Formula	Space group	Functional	Result
BaPbTi2O6	Cm	r2SCAN	formation energy -3.0 eV/atom
Cs2Na2OBr2	I4/mmm, #139	r2SCAN+D4	computed direct band gap 1.301 eV